We ran HSE06-D3(BJ)//r2SCAN+rVV10 on the reaction [C2H3O2]* + CoCp(CO)2 → [C2H3O2]Co(C5H5)(CO)* + CO (CoCp(CO)2 = dicarbonyl(cyclopentadienyl)cobalt) at a full inhibitor layer of acetic acid (bound by AcOH + OH* → C2H3O2* + H2O; 3.4 per nm²) on amorphous SiO2 with 4.1 OH per nm² (1.45 nm² cell) (remark: not checked against measurements; an unconfirmed saddle; its electronic state is in doubt; one patch of a glass that a learned potential made; the slab has a lower form) and found that its transition-state energy (relative to the separated reactants) is 1.16 eV and its activation barrier (from the adsorbed state) is 1.82 eV.
We ran optB88-vdW//r2SCAN+rVV10 on the reaction Ru(EtCp)2 → C14H17Ru* + H* (by C-H scission; Ru(EtCp)2 = bis(ethylcyclopentadienyl)ruthenium) at a full inhibitor layer of aniline (bound by aniline → C6H6N* + ½ H2; 2.7 per nm²), less one molecule per cell, on bare W(110) (1.48 nm² cell) (remark: not checked against measurements; a higher saddle may lie on the way; a spectator ligand has slipped on or left its metal; an unconfirmed saddle) and found that its transition-state energy (relative to the separated reactants) is -0.23 eV, its activation barrier (from the adsorbed state) is 0.95 eV and its shift of the transition-state energy by the inhibitor (inhibited less uninhibited surface, each at its best site) is 2.89 eV.
We ran HSE06-D3(BJ)//r2SCAN+rVV10 on the reaction O-[C6H11]* + HfCl4 → O-HfCl3* + [C6H11]Cl* at a full inhibitor layer of 3-hexyne (bound by hexyne + H* → C6H11*; 2.8 per nm²), less one molecule per cell, on model of the native oxide film on cobalt, wurtzite CoO(0001) with bridging OH at a surface density of 5.7 nm⁻² (1.40 nm² cell) (remark: not checked against measurements; an unconfirmed saddle) and found that its transition-state energy (relative to the separated reactants) is 0.08 eV and its activation barrier (from the adsorbed state) is 3.44 eV.
We ran r2SCAN+rVV10 on the reaction O-H* + Hf(NMe2)4 → O-Hf(NMe2)3* + HNMe2 (Hf(NMe2)4 = tetrakis(dimethylamido)hafnium) at a full inhibitor layer of butyltrihydroxysilane (bound by Si(nBu)(OH)3 + OH* → SiC4H11O3* + H2O; 4.2 per nm²) on amorphous HfO2 surface bearing 6.7 OH groups per nm² (1.19 nm² cell) (remark: not checked against measurements; from a constrained structure, not a true saddle; one patch of a glass that a learned potential made; other bonds change too; the reference layer relaxed to a lower form) and found that its transition-state energy (relative to the separated reactants) is 4.93 eV, its activation barrier (from the adsorbed state) is 5.68 eV and its shift of the transition-state energy by the inhibitor (inhibited less uninhibited surface, each at its best site) is 6.98 eV.
We ran optB88-vdW//r2SCAN+rVV10 on the reaction Ru(tmm)(CO)3 → Ru(tmm)(CO)2* + CO* (Ru(tmm)(CO)3 = tricarbonyl(trimethylenemethane)ruthenium) at a full inhibitor layer of 1-octanethiol (bound by OctSH → C8H17S* + ½ H2; 5.6 per nm²), less one molecule per cell, on bare TiN(100) (1.78 nm² cell) (remark: not checked against measurements; a higher saddle may lie on the way; from a constrained structure, not a true saddle; the reference layer relaxed to a lower form) and found that its transition-state energy (relative to the separated reactants) is 2.05 eV and its shift of the transition-state energy by the inhibitor (inhibited less uninhibited surface, each at its best site) is 2.63 eV.
We ran rev-vdW-DF2//r2SCAN+rVV10 on the reaction Ru(EtCp)2 → C14H17Ru* + H* (by C-H scission; Ru(EtCp)2 = bis(ethylcyclopentadienyl)ruthenium) at a full inhibitor layer of 1-octanethiol (bound by OctSH → C8H17S* + ½ H2; 5.7 per nm²) on bare Ru(0001) (1.57 nm² cell) (remark: not checked against measurements; from a constrained structure, not a true saddle; the inhibitors move aside, over an unknown barrier) and found that its transition-state energy (relative to the separated reactants) is 8.58 eV, its activation barrier (from the adsorbed state) is 8.96 eV and its shift of the transition-state energy by the inhibitor (inhibited less uninhibited surface, each at its best site) is 10.42 eV.
When the reaction [C2H2N3]* + Ru(tmm)(CO)3 → [C2H2N3]Ru(tmm)(CO)2* + CO (Ru(tmm)(CO)3 = tricarbonyl(trimethylenemethane)ruthenium) at a full inhibitor layer of 1,2,4-triazole (bound by triazole → C2H2N3* + ½ H2; 5.4 per nm²) on bare Cu(111) (1.48 nm² cell) is calculated with optB88-vdW//r2SCAN+rVV10 (remark: not checked against measurements; an unconfirmed saddle), the transition-state energy (relative to the separated reactants) is 0.58 eV and the activation barrier (from the adsorbed state) is 1.15 eV.
We ran rev-vdW-DF2//r2SCAN+rVV10 on the reaction [C6H6N]* + MoO2Cl2 → Cl* + [C6H6N]MoO2Cl at a full inhibitor layer of aniline (bound by aniline + OH* → C6H6N* + H2O; 3.3 per nm²) on hexagonal La2O3(0001) surface with a hydroxyl density of 10.0 OH/nm² (1.20 nm² cell) (remark: not checked against measurements; from a constrained structure, not a true saddle; the constraint may raise the top; the slab has a lower form; the surface has many forms, and lower ones may exist) and found that its transition-state energy (relative to the separated reactants) is -0.14 eV and its activation barrier (from the adsorbed state) is 0.50 eV.
When the reaction RuCp2 → C10H9Ru* + H* (by C-H scission; RuCp2 = bis(cyclopentadienyl)ruthenium) on clean (0001) facet of Co (0.84 nm² cell) is calculated with r2SCAN+rVV10 (remark: this method missed its lab check on barriers; a higher saddle may lie on the way), the transition-state energy (relative to the separated reactants) is -0.56 eV.
We ran optB88-vdW//r2SCAN+rVV10 on the reaction WOCl4 → WOCl3* + Cl* at a full inhibitor layer of aniline (bound by aniline + OH* → C6H6N* + H2O; 4.5 per nm²), less one molecule per cell, on amorphous Al2O3 with 7.2 OH per nm² (1.11 nm² cell) (remark: not checked against measurements; from a constrained structure, not a true saddle; one patch of a glass that a learned potential made; the slab has a lower form) and found that its transition-state energy (relative to the separated reactants) is 1.21 eV, its activation barrier (from the adsorbed state) is 2.12 eV and its shift of the transition-state energy by the inhibitor (inhibited less uninhibited surface, each at its best site) is 2.23 eV.
When the reaction C8H17S* + H2 → OctSH + H* at a full inhibitor layer of 1-octanethiol (bound by OctSH → C8H17S* + ½ H2; 5.9 per nm²) on clean (110) facet of Mo (1.54 nm² cell) is calculated with r2SCAN+rVV10 (remark: this method missed its lab check on layers' densities and losses; a higher saddle may lie on the way), the transition-state energy (relative to the separated reactants) is 0.63 eV and the largest barrier from a minimum on the path itself is 1.81 eV.
When the reaction RuCp2 → Ru(C5H5)* + C5H5* (RuCp2 = bis(cyclopentadienyl)ruthenium) on clean (111) facet of Ir (1.02 nm² cell) is calculated with RPBE//r2SCAN+rVV10 (remark: r2SCAN+rVV10 missed its lab check on barriers; from a constrained structure, not a true saddle), the transition-state energy (relative to the separated reactants) is 1.83 eV.
We ran r2SCAN+rVV10 on the reaction Si(NCO)4 → SiC4N4O4* (in which the surface's Si-N bond parts) on a-Si3N4 surface bearing 4.3 NH2 groups and 4.3 NH groups per nm² (1.16 nm² cell) (remark: this method missed its lab check on barriers; its edge-sharing tetrahedra may be unusually reactive; one patch of a glass that a learned potential made; the reference surface relaxed to a lower form; the slab has a lower form; the surface rearranged as it relaxed) and found that its transition-state energy (relative to the separated reactants) is -0.13 eV.
When the reaction HfCp(NMe2)3 → C11H22HfN3* + H* (by C-H scission; HfCp(NMe2)3 = (cyclopentadienyl)tris(dimethylamido)hafnium) on clean (110)-oriented NiAl surface (0.92 nm² cell) is calculated with r2SCAN+rVV10 (remark: this method missed its lab check on barriers), the transition-state energy (relative to the separated reactants) is -0.22 eV.